r2SCAN+rVV10//rev-vdW-DF2 predicts that H2 on Mo(110) with preadsorbed ethylbenzene (1.1 molecules/nm²) (1.75 nm² cell, PhEt: ethylbenzene) (remark: the same calculation in rev-vdW-DF2 missed its lab check on clean surfaces; it may split as it lands; the clean surface's cell may differ in width) has a ΔE_ads relative to the clean surface (positive = weaker adsorption) of 0.02 eV.
LAK on r2SCAN geometries predicts that an O atom (bonded to 2 In and 2 Ga at 1.89 to 2.45 Å) in amorphous In-Ga-Zn oxide (In:Ga:Zn = 2:1:1) (defect-free, quenched sample 3) (remark: such values missed their lab check; a learned potential made the glass) has a NQCC C_Q for ¹⁷O of 3.00 MHz.
PBEsol on rescaled r2SCAN geometries gives an isolated 1.07 nm thick (111) slab of NiAl (Pm-3m) (13 atomic planes, Al termination on each side, ordered O adsorption on the top surface at 7.1 atoms nm⁻²) a N(E_F) per atom of the conductor of 0.260 states/(eV atom).
rev-vdW-DF2 predicts that the dissociation step *Si(CH3)(CHCH2) → *SiCHCH2 + *CH3 on the (111) facet of Cu (remark: not checked against measurements) has a reaction energy with each species adsorbed separately of 0.87 eV.
ωB97X-D3(BJ) gives the transition state for the gas-phase reaction of Al(CH3)3 with SiF(OH)(OSiH3)2 to give Al(OSiF(OSiH3)2)(CH3)2 and CH4 (singlet path; second reactant: a molecular model of a silanol beside a fluoride; surface modeled: silica) a r_Al–C (breaking bond) of 2.10 angstrom, a Mayer bond order (MBO) of the Al–C bond being broken of 0.74, a r_H–O (breaking bond) of 1.14 angstrom, a Mayer bond order (MBO) of the H–O bond being broken of 0.49, a distance between the Al and O atoms of the bond being made of 1.93 angstrom and a MBO of the forming Al–O bond of 0.52.
ωB97M-V//ωB97X-D3(BJ) gives the fragmentation of gas-phase FeBr(CO)2⁺ to CO⁺ and neutral FeBr(CO) (remark: not checked against measurements) a dissociation energy at 0 K of 7.25 eV.
r2SCAN + T-matrix and Boltzmann transport gives a Mg dopant on an Al site (Mg_Al) in AlN (1×10²⁰ cm⁻³ of defects in the -1 charge state, neglecting phonon-carrier scattering) (remark: this method missed its lab check on dopants that give free carriers) a mean inverse phonon lifetime at 2 THz from the defect mass difference alone of 0.0011 ns⁻¹, a mean inverse phonon lifetime at 3 THz from the defect mass difference alone of 0.0058 ns⁻¹, a mean inverse phonon lifetime at 4 THz from the defect mass difference alone of 0.019 ns⁻¹, a mean inverse phonon lifetime at 6 THz from the defect mass difference alone of 0.13 ns⁻¹, a mean inverse phonon lifetime at 8 THz from the defect mass difference alone of 0.94 ns⁻¹ and a mean inverse phonon lifetime at 12 THz from the defect mass difference alone of 1.8 ns⁻¹.
rev-vdW-DF2 predicts that Ni(CO)3/NiSi(111) with mixed Ni/Si termination (remark: this method missed its lab check; some starts fell apart, so it may be short-lived) has a formation energy (reference phases: Ni(s), CH4(g), H2O(g), H2(g)) of 4.58 eV.